At the GGA-PBEsol level, L12 Pt3Cr [No. 221] (biaxial ε_∥ = +1.5%, (001) plane) (remark: without LO-TO splitting) shows a maximum zone-center phonon frequency (no LO-TO splitting) of 204 cm^-1.
At the PBEsol+DMFT level, tetragonal GaMoO4 [No. 109] shows a largest persistent d-electron local moment in the paramagnet of 0.879 Bohr magnetons and a largest instantaneous d-shell moment m_inst of 1.657 Bohr magnetons.
At the r²SCAN level, tetragonal strontium aluminum niobate [No. 87] (uniaxially strained by -2.4% along [110]) (remark: doubtful) shows a total energy per atom referenced to zero strain of 6.000 meV/atom and a σ_uniaxial (tensile > 0) of -7.028 GPa.
At the r²SCAN level, InGeAlTe3 [P3m1] (remark: doubtful: two programs disagree under PBEsol) shows a Drude plasma energy ħω_p averaged over directions of 2.215 eV and a bare in-plane plasma frequency ω_p,ab of 2.130 eV.
At the GGA-PBEsol level, trigonal ordered In3P0.5Sb0.5Bi2 [No. 156] shows a B_0 of 40 GPa.
According to r²SCAN, Cs2AgAs [Cmcm] (remark: doubtful) has an electron band mass of 0.41 m₀.
At the HSEsol+SOC level, trigonal Sn3SSe2Te3 [No. 156] (lattice fixed to that of Pt3SSe2Te3) (remark: doubtful) shows a density of states within about 0.2 eV of the Fermi energy of 0.320 states/eV per atom.
According to HSE03, tetragonal MnAuCaSi2 [No. 119] has a wavenumber of the lowest-lying optical phonon at the Brillouin zone centre (negative if imaginary) of 94.55 cm^-1.
According to r²SCAN+SOC, rhombohedral TaV2WC4 [No. 160] has a density of states within about 0.2 eV of the Fermi energy of 0.400 states/eV per atom.
According to GGA-PBEsol, monoclinic ordered Al1.5In0.5S3 [No. 8] has a cell volume per atom of 25 Å³ per atom.
At the GGA-PBEsol level, rhombohedral ordered MgS0.2Se0.2Te0.6 [No. 160] (uniaxially strained by -0.8% along [0001]) shows a total energy per atom referenced to zero strain of 0.304 meV/atom and a σ_uniaxial (tensile > 0) of -0.411 GPa.
At the GGA-PBEsol level, L12 Fe3Ge (uniaxially strained by -2% along [111]) shows a wavenumber of the lowest-lying optical phonon at the Brillouin zone centre (negative if imaginary) of 175.0 cm^-1.